With r2SCAN+rVV10+SOC, we obtain for Cl4MgMn in P2/m, No. 10 a max. atomic spin moment m_s of 4.521 μB and a maximum on-site orbital magnetic moment (absolute value) of 0.001 μB.
With DFT (PBEsol), we obtain for MnNa2Se4Si in P-4, No. 81 a max. atomic spin moment m_s of 4.032 μB.
Calculations on BaRuSbO6 in P312 with r2SCAN meta-GGA yield a max. atomic spin moment m_s of 2.048 μB and a median optical transition energy of 6.337 eV.
Calculations on I3Mn in P63/mcm, No. 193 with rMS-RPBEl yield a max. atomic spin moment m_s of 4.000 μB.
Calculations on Cl6NiTi in P-31m, No. 162 with PBE0 yield a max. atomic spin moment m_s of 1.609 μB.